Simulation summary

Q: What does r2SCAN-D4//PBE0-D3(BJ) give for gaseous Ni(thd)2 (thd: 2,2,6,6-tetramethyl-3,5-heptanedionato) (remark: a ground state's spin is unsure)?
A: The singlet–triplet splitting, E$_{T}$ − E$_{S}$ is 28.2 kJ/mol.

Q: What does CCSD(T)-corrected RPA+rSE//r2SCAN+rVV10 give for Mo(CO)6 adsorbed on β-Si3N4(0001) with 6.0 OH and 6.0 NH per nm² (coverage 0.67 per nm², intact) (remark: not checked against measurements; the cluster correction is less sure than usual; the surface is metastable, as it has a lower form)?
A: The adsorption energy (negative if bound) is -0.60 eV.